Computed values

| compound | symmetry | method | result |
|---|---|---|---|
| Sc2Pd4GaAl | P-3m1 | r²SCAN | interband ε2 at 3 eV 12; interband ε2 at 5 eV 6.2 |
| Y8CAs3Te3 | R-3m | r²SCAN+rVV10 | interband ε2 at 3 eV 5.8; interband ε2 at 5 eV 8.7 |
| Y4PtTe2Se | P2/m | r²SCAN+rVV10 | interband ε2 at 0.5 eV 40; interband ε2 at 0.75 eV 26; interband ε2 at 1 eV 12; interband ε2 at 1.25 eV 7.4; interband ε2 at 1.5 eV 5.1; interband ε2 at 2 eV 4.8 |
| Sr2Ag3InGa4 | P-4m2 | r²SCAN | interband ε2 at 3 eV 8.9; interband ε2 at 5 eV 4.5 |
| SrCa2MgPd | P4/mmm | r²SCAN | interband ε2 at 0.5 eV 47; interband ε2 at 0.75 eV 40; interband ε2 at 1 eV 24; interband ε2 at 1.25 eV 18; interband ε2 at 1.5 eV 13; interband ε2 at 2 eV 7.4 |
| MgNi4Zn5 | P4/mmm | r²SCAN | interband ε2 at 0.5 eV 62; interband ε2 at 0.75 eV 49; interband ε2 at 1 eV 36; interband ε2 at 1.25 eV 29; interband ε2 at 1.5 eV 20; interband ε2 at 2 eV 13 |
| Pd8InGa2 | C2/m | r²SCAN | interband ε2 at 0.5 eV 68; interband ε2 at 0.75 eV 39; interband ε2 at 1 eV 29; interband ε2 at 1.25 eV 27; interband ε2 at 1.5 eV 20; interband ε2 at 2 eV 16 |
| Ba3Bi2O | Cmcm | r²SCAN+rVV10 | interband ε2 at 3 eV 6.2; interband ε2 at 5 eV 5.8 |
| Y2Co2Te | P63/mmc | r²SCAN | interband ε2 at 0.5 eV 28; interband ε2 at 0.75 eV 6.6; interband ε2 at 1 eV 9.6; interband ε2 at 1.25 eV 11; interband ε2 at 1.5 eV 16; interband ε2 at 2 eV 15 |
| Mg14NiZn | Amm2 | r²SCAN | interband ε2 at 0.5 eV 82; interband ε2 at 0.75 eV 69; interband ε2 at 1 eV 88; interband ε2 at 1.25 eV 65; interband ε2 at 1.5 eV 42; interband ε2 at 2 eV 17 |
| Ba2Au4Ge5 | Fmmm | r²SCAN | interband ε2 at 3 eV 13; interband ε2 at 5 eV 6.2 |
| WPt6Cu | P4/mmm | r²SCAN | interband ε2 at 3 eV 19; interband ε2 at 5 eV 6.6 |